Computed values

Compound, Symmetry, Method, Hole effective mass (harmonic mean over directions) [m_0]
In2H2FBr3, "P3m1, no. 156", LDA, 2.067